Calculated properties

Crystal & Symmetry & Functional & Nearest neighbours (Ag–S) [Å] & Nearest neighbours (Pu–S) [Å] & Nearest neighbours (K–S) [Å] \\
\hline
KAgPu2S4 & Cmcm & DFT (r2SCAN) & 2.51 & 2.80 & 3.14 \\